{"compound": "diffusion of the pair of substitutional Cu and a vacancy on Si sites along the (211) twin boundary in C11b WSi2", "method": "RPBE", "remark": "not checked against measurements", "segregation energy referenced to the identical defect in bulk WSi2 (negative values favor segregation) [eV]": -1.11}